First-principles data

compound  symmetry  theory  net moment [μB/atom]
lanthanum tungsten nitride  R3m  DFT (r2SCAN)  0.00
Na3AgSn2O6  C2/m  DFT (r2SCAN)  0.00
Lu3Ru3GeAs2  P3m1  DFT (r2SCAN)  0.00
Th3C2As  P6_3/mmc  DFT (r2SCAN)  0.00
zinc hydroxide phosphate  P-1  DFT (r2SCAN)  0.00
Sr5Ta4O15  P-3c1  DFT (r2SCAN)  0.00
BaPdH3  Pm-3m  DFT-PBEsol  0.00
LiAuS  Fddd  r2SCAN+D4  0.00